Within r2SCAN meta-GGA, La2Pd5Cu2In (P4/mbm, No. 127) is found to have an average net Bader charge per La atom of 1.54 e, an average net Bader charge per Pd atom of -0.64 e, an average net Bader charge per Cu atom of -0.10 e and an average net Bader charge per In atom of 0.31 e. Ca6Ni5O15 (C2, No. 5) was studied in r2SCAN+U, where its average net Bader charge per Ca atom equals 1.61 e, its average net Bader charge per Ni atom equals 1.44 e and its average net Bader charge per O atom equals -1.13 e.